Computed values

When NaLuO2 (R-3m) is calculated with hybrid DFT (HSE06), the εs is 13.4. We ran PBEsol against the same mixture on ordered NaMgBr1.5Cl1.5 (R3) (compare: mixture) and found that its PBEsol energy relative to the mixture of competing phases is 53 meV per atom. When Y5Ca3P4 (P4/mmm) is calculated with DFT (r2SCAN), the net spin moment is 0.00 μB/atom. We ran DFT (r2SCAN) on RuBiTe (P21/c) and found that its optical permittivity ε_opt is 25.35, its lowest optic-mode frequency ω_opt,min is 66 cm⁻¹, its maximum zone-center phonon frequency with LO-TO splitting is 259 cm⁻¹, its largest principal refractive index is 5.26 and its average transverse effective charge of ruthenium is -6.54 e. When BiO(HCO2) (Cmme) is calculated with hybrid DFT (HSE06), the calculated minimum direct band gap is 3.70 eV. We ran DFT (r2SCAN) on ZnGa2S4 (P-42m) and found that its net spin moment is 0.00 μB/atom. We ran DFT (r2SCAN) on Li3BaCd2P3 (R3m) and found that its density ρ is 4.26 g/cm^3, its energy above the convex hull of competing phases is 5 meV per atom and its cohesive energy is 2.89 eV/atom. We ran PET-OMAD, anharmonic (SCPH), static frequency at 300 K (on a structure that the potential relaxed and DFT didn't) on CdPbF4 (P4/mmm) (temperature: 300) and found that its static frequency of the lowest-lying zone-centre optic mode at 300 K by SCPH with a machine-learning interatomic potential is 76 cm⁻¹.